DFT results

Compound  Space group  Functional  Remark  Electron effective mass m* [m_0]
SnSiO4  P2/c  BEEF-vdW  -  0.27
rhombohedral Al₄P₂AsSb  R3m, #160  AK13  -  0.47
monoclinic Ba₂YTaO₆  C2/m, #12  SCAN  -  0.66
cubic TaPtGa  F-43m, #216  SCAN  -  0.22
K2CdBrCl3  Cm  r2SCAN  -  0.43
monoclinic Mg₂Cd₄S₃Se₃  Cm, #8  HISS  doubtful  0.25
rhombohedral Ba₃GeS₂O₃  R3m, #160  HSE06  -  0.44
rhombohedral Ba₂AgO₂F  R-3m, #166  r2SCAN+rVV10  -  1.02
cubic Ba₆ZrSe₈  Fm-3m, #225  PBEsol  -  0.56
orthorhombic PbZn₂Te₃  Imm2, #44  GAM  -  0.27
triclinic GaAsS₃Se  P1, #1  r2SCAN  -  0.80
Cs3RbN6Cl2  P4  LDA  -  1.52
CsMg2Cd2P3  P4mm  PBEsol  doubtful: two programs disagree under PBEsol  0.30
trigonal RaPbSO₆  P312, #149  LDA  -  0.39
Ag3VS3Se  R3m  vdW-DF3-opt1  doubtful  4.21
trigonal SrMg₂S₃  P-3m1, #164  mBJ  -  0.55